Computed values

nitrogen vacancy near the HfO2/GaN(0001) interface, interface 2: N-polar GaN(000-1) against HfO2, site 0.9 Å into GaN with 3 Ga and 1 Hf neighbours
functional: TASK
remark: one site in one model; shallow levels aren't counted; the defect moves or rebonds away from this site; includes a wider rearrangement of the stack
charge state with minimum formation energy at the GaN VBM: 3 e
equilibrium charge state with E_F at the conduction band edge of GaN: -1 e

Ga dangling bond with three N back-bonds plus an added O atom near the interface between Si3N4 and the polar faces of GaN, depth 0.6 Å in the GaN, Ga-polar (0001) face against Si3N4, interface 1
functional: TASK
remark: one site in one model; shallow levels aren't counted; a lower structure may be missing; the passivant also bonds to other atoms; the defect moves or rebonds away from this site
charge state with minimum formation energy at the GaN VBM: 1 e
equilibrium charge state with E_F at the conduction band edge of GaN: -1 e

Ga vacancy with added 3 H near the interface of pseudomorphic Al0.25Ga0.75N on GaN(0001), 4.2 Å into the Al0.25Ga0.75N from interface 1, the Ga face, (0001), of GaN against Al0.25Ga0.75N
functional: HSE06
remark: one site in one model; shallow levels aren't counted
charge state with minimum formation energy at the GaN VBM: 1 e
equilibrium charge state with E_F at the conduction band edge of GaN: 0.00 e

near-interface Ga dangling bond (N3 backbonds) + NH2, SiO2 on polar GaN, depth 0.7 Å in the GaN, Ga-polar (0001) face against SiO2, interface 1
functional: HISS
remark: one site in one model; shallow levels aren't counted; a lower structure may be missing; the passivant also bonds to other atoms; its depth differs with its charge
charge state with minimum formation energy at the GaN VBM: 2 e
equilibrium charge state with E_F at the conduction band edge of GaN: 0.00 e

oxygen-vacancy–hydrogen complex near the interface of Al2O3-capped GaN(0001), depth 1.1 Å in a-Al2O3 from interface 2 with the N face (000-1) of GaN
functional: TASK
remark: one site in one model; shallow levels aren't counted; the passivant doesn't stay bonded at the defect; the defect moves or rebonds away from this site; includes a wider rearrangement of the stack; its depth differs with its charge
charge state with minimum formation energy at the GaN VBM: 3 e
equilibrium charge state with E_F at the conduction band edge of GaN: -1 e

an N vacancy near the interface of pseudomorphic Al0.5Ga0.5N on GaN(0001), 4.2 Å into the GaN from interface 1, the Ga face, (0001), of GaN against Al0.5Ga0.5N, at a site bonded to 4 Ga
functional: TASK
remark: one site in one model; shallow levels aren't counted
charge state with minimum formation energy at the GaN VBM: 1 e
equilibrium charge state with E_F at the conduction band edge of GaN: -1 e

oxygen-vacancy–nitrogen complex near the interface of Al2SiO5-capped GaN(0001), depth 0.8 Å in a-Al2SiO5 from interface 1 with the Ga face (0001) of GaN
functional: TASK
remark: one site in one model; shallow levels aren't counted
charge state with minimum formation energy at the GaN VBM: 2 e
equilibrium charge state with E_F at the conduction band edge of GaN: -1 e